Sc3RuAg2 (P4/mmm), (110) surface, 4.6 Å film by r2SCAN => mean distance to the closest neighbouring atom 2.689 Å, slab thickness between the outermost nuclei 2.329 Å, shortest interatomic distance d_min 2.584 Å
PdAu2Sn4 intermetallic (C2/m, monoclinic), (0 1 0) slab, 4.2 Å slab by r2SCAN => mean distance to the closest neighbouring atom 2.687 Å, slab thickness between the outermost nuclei 3.132 Å, shortest interatomic distance d_min 2.666 Å
CBiO3 (R-3m), sheet, 1 layer by HSE06+D3 => mean distance to the closest neighbouring atom 1.529 Å, thickness t measured between outermost atomic centres 3.098 Å, a 5.036 Å
strontium cobalt ruthenium germanide (SrCoRuGe2) (I-4m2, tetragonal), (1 0 0) slab, 8.2 Å slab by r2SCAN => mean distance to the closest neighbouring atom 2.485 Å, slab thickness between the outermost nuclei 6.550 Å, shortest interatomic distance d_min 2.271 Å
Fe2Al intermetallic (I4/mmm, tetragonal), (1 0 1) slab, 13.6 Å slab by r2SCAN => mean distance to the closest neighbouring atom 2.478 Å, slab thickness between the outermost nuclei 12.99 Å, shortest interatomic distance d_min 2.393 Å
CaF2 (Fm-3m), (311) surface, 6.5 Å film by HSE06 => mean distance to the closest neighbouring atom 2.168 Å, slab thickness between the outermost nuclei 5.733 Å, shortest interatomic distance d_min 2.098 Å
V5RhPt4 intermetallic (P4/mmm, tetragonal), (1 1 0) slab, 3.8 Å slab by r2SCAN => mean distance to the closest neighbouring atom 2.517 Å, slab thickness between the outermost nuclei 1.851 Å, shortest interatomic distance d_min 2.460 Å
TaMo2 intermetallic (P4/mmm, tetragonal), (1 1 0) slab, 9.0 Å slab by r2SCAN => mean distance to the closest neighbouring atom 2.685 Å, slab thickness between the outermost nuclei 6.770 Å, shortest interatomic distance d_min 2.624 Å
WCoNi2Si5 (P3m1), (11-20) surface, 7.5 Å film by r2SCAN => mean distance to the closest neighbouring atom 2.293 Å, slab thickness between the outermost nuclei 5.762 Å, shortest interatomic distance d_min 2.246 Å
Sr3InAlSi2 (Imm2), (010) surface, 11.9 Å film by r2SCAN => mean distance to the closest neighbouring atom 2.878 Å, slab thickness between the outermost nuclei 10.28 Å, shortest interatomic distance d_min 2.483 Å
AlB2-type CrB2 (P6/mmm), (11-20) surface, 7.4 Å film by PBEsol => mean distance to the closest neighbouring atom 1.865 Å, slab thickness between the outermost nuclei 6.069 Å, shortest interatomic distance d_min 1.681 Å
PrCu9Cd2 intermetallic (P4/mbm, tetragonal), (1 0 0) slab, 4.2 Å slab by PBEsol => mean distance to the closest neighbouring atom 2.504 Å, slab thickness between the outermost nuclei 2.773 Å, shortest interatomic distance d_min 2.384 Å